DFT results

With LDA, we obtain for neutral hydrogen at an interstitial site (H$_{i}$) in Ga$_{3}$AlGeO$_{8}$ (Cm, monoclinic) (supercell of 26 atoms) a calculated widest gap near the Fermi level of 2.556 eV and a calculated gap between filled and empty levels of 0.000 eV.